Calculated properties

## Bi2Pb4Te (space group R-3m, no. 166), compare: mixture
DFT (PBEsol) results
volume calculated with the PBEsol functional: 33.44 Å3/atom
PBEsol formation energy: -0.037 eV per atom